First-principles data

Q: What does r2SCAN meta-GGA give for BaCu2S2 (space group I41/amd)?
A: The effective mass of conduction electrons within the a–b plane is 0.30 m₀ and the m$_e$*[001] is 0.77 m₀.

Q: What does r2SCAN meta-GGA give for Cs$_4$P$_2$Se$_6$·4H$_2$O (space group Pnnm)?
A: The m$_e$*[001] is 0.41 m₀, the m$_e$*[010] is 0.61 m₀ and the conduction-band effective mass along a is 2.4 m₀.

Task: estimate the r2SCAN+rVV10 result for Tl$_2$BeBr$_4$ (space group P2$_1$/m).
Answer: m$_e$*[010] 0.41 m₀, conduction-band effective mass at 12° from [10$\bar{1}$] 0.45 m₀ and conduction-band effective mass at 7° from [101] 0.62 m₀

Q: What does r2SCAN+rVV10 give for Tl$_3$BrF$_2$ (space group P2$_1$/m)?
A: The m$_e$*[010] is 0.50 m₀, the electron m* at 9° relative to the a–b plane normal is 0.51 m₀ and the conduction-band effective mass at 9° from the a axis is 2.4 m₀.

Task: estimate the r2SCAN+U result for CaMn(BO$_3$)$_2$ (space group R$\bar{3}$).
Answer: effective mass of conduction electrons within the a–b plane 6.4 m₀

Task: estimate the r2SCAN meta-GGA result for Ag$_2$ClF$_2$ (space group Fddd).
Answer: m$_e$*[010] 1.6 m₀, conduction-band effective mass along a 1.8 m₀ and m$_e$*[001] 4.8 m₀

Task: estimate the r2SCAN meta-GGA result for MgZnS$_2$ (space group Pmn2$_1$).
Answer: conduction-band effective mass along a 0.23 m₀, m$_e$*[001] 0.26 m₀ and m$_e$*[010] 0.28 m₀

Q: What does r2SCAN+U give for Rb$_2$NaCrOF$_5$ (space group Fmm2)?
A: The conduction-band effective mass along a is 7.2 m₀, the m$_e$*[010] is 8.2 m₀ and the m$_e$*[001] is 16 m₀.

Task: estimate the r2SCAN meta-GGA result for AgRuF$_6$ (space group R$\bar{3}$).
Answer: effective mass of conduction electrons within the a–b plane 7.4 m₀ and m$_e$*[001] 5.1 m₀

Q: What does r2SCAN meta-GGA give for LiCdScF6 (space group P-31c)?
A: The effective mass of conduction electrons within the a–b plane is 0.77 m₀ and the m$_e$*[001] is 0.67 m₀.

Task: estimate the r2SCAN meta-GGA result for RbAcCr2O8 (space group P-3m1).
Answer: effective mass of conduction electrons within the a–b plane 2.5 m₀ and m$_e$*[001] 11 m₀

Q: What does r2SCAN meta-GGA give for Ce(AsO4)Br (space group C2/m)?
A: The m$_e$* at 4° from c is 43 m₀.

Q: What does r2SCAN+rVV10 give for Na$_2$Pb$_3$Te$_4$ (space group C2/m)?
A: The m$_e$* (16° from a*) is 0.21 m₀, the m$_e$* at 16° from c is 1.6 m₀ and the m$_e$*[010] is 4.5 m₀.

Task: estimate the r2SCAN+U result for MgMnGaO$_4$ (space group P4$_1$22).
Answer: effective mass of conduction electrons within the a–b plane 3.2 m₀

Task: estimate the r2SCAN+rVV10 result for RbGaGeSe$_3$ (space group Cmcm).
Answer: m$_e$*[001] 0.079 m₀, conduction-band effective mass along a 0.34 m₀ and m$_e$*[010] 12 m₀

Q: What does r2SCAN+rVV10 give for C19H15NO4 (space group P-1)?
A: The conduction-band effective mass at 8° from [110] is 1.9 m₀ and the conduction-band effective mass at 19° from [1$\bar{1}$0] is 5.2 m₀.

Q: What does r2SCAN+U give for SrMn$_3$(AsO$_4$)$_3$ (space group Imma)?
A: The conduction-band effective mass along a is 0.64 m₀ and the m$_e$*[001] is 0.89 m₀.

Task: estimate the r2SCAN+rVV10 result for KEuBr3 (space group R-3).
Answer: effective mass of conduction electrons within the a–b plane 0.37 m₀ and m$_e$*[001] 0.40 m₀

Q: What does r2SCAN meta-GGA give for NaBiMgS3 (space group P21/m)?
A: The m$_e$*[010] is 0.26 m₀, the electron m* at 17° relative to the a–b plane normal is 0.30 m₀ and the conduction-band effective mass at 17° from the a axis is 1.9 m₀.

Q: What does r2SCAN meta-GGA give for Cu2O(PO4) (space group Pnnm)?
A: The conduction-band effective mass along a is 1.8 m₀, the m$_e$*[001] is 9.1 m₀ and the m$_e$*[010] is 43 m₀.

Task: estimate the r2SCAN meta-GGA result for B$_2$AsP (space group I$\bar{4}$2d).
Answer: effective mass of conduction electrons within the a–b plane 0.24 m₀ and m$_e$*[001] 0.80 m₀

Task: estimate the r2SCAN+rVV10 result for K$_2$NaAlAs$_2$ (space group Ibam).
Answer: m$_e$*[001] 0.19 m₀, conduction-band effective mass along a 0.19 m₀ and m$_e$*[010] 0.20 m₀

Task: estimate the r2SCAN+rVV10 result for C13H13ClN4O (space group P-1).
Answer: conduction-band effective mass at 6° from the a axis 3.0 m₀, conduction-band effective mass 20° off the ac-plane normal 7.9 m₀ and m$_e$* at 20° from c 33 m₀

Task: estimate the r2SCAN+rVV10 result for Na2SrNpTe4 (space group P2/m).
Answer: m$_e$*[010] 1.8 m₀, conduction-band effective mass at 14° from the a axis 14 m₀ and electron m* at 14° relative to the a–b plane normal 36 m₀